Task: estimate the r2SCAN result for Zr3NbC4 in R-3m.
Answer: formation energy per atom -0.9 eV atom⁻¹

Task: estimate the r2SCAN+U result for Nb2MoO6 in P2/c.
Answer: formation energy per atom -2.6 eV atom⁻¹

Q: What does r2SCAN+U+rVV10 give for Cu₇Mn₁₁O₂₄ in P1, triclinic?
A: The formation energy per atom is -1.6 eV atom⁻¹.

Task: estimate the r2SCAN+rVV10 result for IrGe₄ in P3₁21, trigonal.
Answer: formation energy per atom -0.1 eV atom⁻¹

Task: estimate the r2SCAN result for AgGaSnSe₄ in I4̄, tetragonal.
Answer: formation energy per atom -0.5 eV atom⁻¹

Q: What does r2SCAN+rVV10 give for AgCd₂InSe₄ in I4̄2m, tetragonal?
A: The formation energy per atom is -0.6 eV atom⁻¹.

Q: What does r2SCAN give for Au₂ZrAl in Pmmn, orthorhombic?
A: The formation energy per atom is -0.6 eV atom⁻¹.

Task: estimate the r2SCAN result for VNiRh₂ in R3̄m, rhombohedral.
Answer: formation energy per atom -0.3 eV atom⁻¹

Q: What does r2SCAN give for Sr₄N₂IBr in R3̄m, rhombohedral?
A: The formation energy per atom is -1.4 eV atom⁻¹.

Task: estimate the r2SCAN result for trirutile Cr₂WO₆.
Answer: formation energy per atom -2.4 eV atom⁻¹

Q: What does r2SCAN give for Gd₅Au₂Te in I4/mcm, tetragonal?
A: The formation energy per atom is -0.8 eV atom⁻¹.

Q: What does r2SCAN give for Zr5PS4 in Immm?
A: The formation energy per atom is -1.6 eV atom⁻¹.

Q: What does r2SCAN give for Nd₂Fe₁₇N₃ in R3̄m, rhombohedral?
A: The formation energy per atom is -0.2 eV atom⁻¹.

Q: What does r2SCAN+rVV10 give for α-CoSn₃?
A: The formation energy per atom is 0.0 eV atom⁻¹.

Q: What does r2SCAN give for FePt2 in I4/mmm?
A: The formation energy per atom is -0.3 eV atom⁻¹.

Task: estimate the r2SCAN result for MoFe2B4 in Immm.
Answer: formation energy per atom -0.3 eV atom⁻¹